DFT results

crystal, system, theory, result
the gas-phase reaction Ru(chd)(CO)2 + Si(OH)3(Si(OH)3) → Ru(Si(OH)3)2(chd)(CO)2, "second reactant: a molecular model of an oxygen vacancy, which is an Si-Si bond; surface modeled: silica; chd: 1,3-cyclohexadiene", ωB97X-D3(BJ), "d(Si–Si) of the cleaved bond in the product 2.98 angstrom; Mayer index of the scissile Si–Si bond after cleavage, in the product 0.17; Ru-Si distance (shorter new bond in the product) 2.40 Å; Ru-Si Mayer bond order (shorter new bond in the product) 0.76; Ru-Si distance (longer new bond in the product) 2.41 Å; Ru-Si Mayer bond order (longer new bond in the product) 0.73"
gas-phase silylation reaction SiH₂Cl₂ + Si₂Cl₆ → SiH₂ClSiCl₃ + SiCl₄, -, ωB97X-D3(BJ), Si-Si distance (new bond in the first product) 2.32 Å; Si-Si Mayer bond order (new bond in the first product) 0.91; first-product Hirshfeld net charge on the reaction-site Si 0.25 e; interatomic distance R(Si-Cl) of the newly created bond in the second product 2.02 angstrom; Mayer's bond order for the new silicon-chlorine bond in the second-listed product 1.25; partial atomic charge of silicon in the second product (Hirshfeld method) 0.34 e
second transition state in the aqueous cleavage of the Si-Si bond of SiH3-SiH3 (a cluster model of silicon) by water (helped by NH3), "3 further explicit waters, etchant at 1 mol/L, associative path; at this point: Si-Si breaks", B3LYP-D4/C-PCM, interatomic distance r(Si-Si) for the bond to the departing group 3.089 angstrom; magnitude of the imaginary wavenumber 46 cm⁻¹
first intermediate in the aqueous cleavage of the Si-Si bond of SiH2(OH)-Si(OH)3 (a cluster model of silicon) by water, "3 further explicit waters, in pure water, associative path; at this point: adduct", B3LYP-D4/C-PCM, interatomic distance r(Si-Si) for the bond to the departing group 2.356 angstrom
the transition state in the aqueous cleavage of the Si-Si bond of SiH2(SiH3)-SiH3 (a cluster model of silicon) by HF, "3 further explicit waters, etchant at 1 mol/L, direct path with no adduct; at this point: Si-F forms, Si-Si breaks and 3 H transfers", B3LYP-D4/C-PCM, interatomic distance r(Si-Si) for the bond to the departing group 3.278 angstrom; magnitude of the imaginary wavenumber 547 cm⁻¹; bond-forming Si–F distance 1.660 angstrom; angle of the bond being formed to the leaving-group bond 165 degrees
"the first transition state in the aqueous cleavage of the Si-Si bond of SiH(OH)-Si on an edge of a ten-atom cage cut from silicon and capped with H, as on a (100) face (a cluster model of silicon) by OH⁻", "3 further explicit waters, etchant at 1 mol/L, associative path; at this point: Si-O forms and H transfer", B3LYP-D4/C-PCM, interatomic distance r(Si-Si) for the bond to the departing group 2.343 angstrom; magnitude of the imaginary wavenumber 93 cm⁻¹; bond-forming Si–O distance 2.573 angstrom; angle of the bond being formed to the leaving-group bond 84 degrees
"the third transition state in the aqueous cleavage of the Si-Si bond of SiHF-Si on an edge of a ten-atom cage cut from silicon and capped with H, as on a (100) face (a cluster model of silicon) by OH⁻", "3 further explicit waters, etchant at 1 mol/L, associative path; at this point: H transfer", B3LYP-D4/C-PCM, interatomic distance r(Si-Si) for the bond to the departing group 4.171 angstrom; magnitude of the imaginary wavenumber 971 cm⁻¹
fourth transition state in the aqueous cleavage of the Si-Si bond of SiH2(OH)-SiF3 (a cluster model of silicon) by water, "3 further explicit waters, in pure water, associative path; at this point: 2 H transfers", B3LYP-D4/C-PCM, interatomic distance r(Si-Si) for the bond to the departing group 4.020 angstrom; magnitude of the imaginary wavenumber 1056 cm⁻¹